Simulation summary

the dissociation step *CH₃C(O)₂CHC(CH₃)O → *CH₃C(CH)O + *CH₃C(O)O on the (0001) facet of Ru was studied in optB88-vdW//rev-vdW-DF2 (remark: the same calculation in rev-vdW-DF2 missed its lab check), where its activation energy from the adsorbed reactant equals 0.28 eV.